Computed values

[r2SCAN] h-BN (P63/mmc), C on B's site next to a vacancy of N, at the measured lattice, charge 0, Cs symmetry: ⟨d(C–N)⟩ over 2 N neighbors of the defect C = 1.387 Å, net integrated spin magnetization = 0 Bohr magnetons